{"formula": "tungsten disulphide", "case": "2D form, +1% uniaxial strain along a shortest lattice vector, other dimensions held", "xc": "r2SCAN", "ionisation energy [eV]": 5.88}
{"formula": "molybdenum(IV) telluride", "case": "2D form", "xc": "PBE", "ionisation energy [eV]": 4.91}
{"formula": "BiSb₃Te₆", "sg": "R3m", "case": "+2.4% uniaxial strain along [1-100], other dimensions held", "xc": "PBE+D3(BJ)", "avg. NN distance rNN [Å]": 3.058, "minimum distance from Bi to its nearest neighbors [Å]": 3.068, "distance from Bi to its farthest first-shell neighbor [Å]": 3.263}
{"formula": "B2 TiCu", "sg": "Pm-3m", "xc": "MACE-MPA-0 (machine-learned potential)", "bulk modulus [GPa]": 113}
{"formula": "niobium platinum nickel silicide Nb₂PtNiSi₂", "sg": "P2₁/m", "xc": "SevenNet-l3i5 (machine-learned potential)", "cell volume per atom [Å3/atom]": 14.6}
{"formula": "β-Mn2V2O7", "sg": "C2/m", "case": "+3% biaxial strain in the (100) plane", "xc": "B3LYP", "net spin moment [μB per atom]": 0.91}
{"formula": "vanadyl trifluoride", "sg": "Pnc2", "case": "-1.5% biaxial strain in the (100) plane", "xc": "PBE+D3(BJ)", "a-axis length [Å]": 4.891, "lattice constant b [Å]": 4.851, "length of lattice vector c [Å]": 11.32, "ρ_calc [g/cm³]": 3.065, "avg. NN distance rNN [Å]": 1.777, "minimum distance from F to its nearest neighbors [Å]": 1.720, "experiment": "unstrained VOF3 (phase not stated): density 2.459 g/cm³ (293 K, pycnometry)"}
{"formula": "tetragonal perovskite PbVO₃", "case": "spins alternating (110) planes", "xc": "r2SCAN", "remark": "doubtful: it includes the strain energy of another functional's geometry", "energy difference E − EFM (reference initialized as FM) [meV per V atom]": -19.87}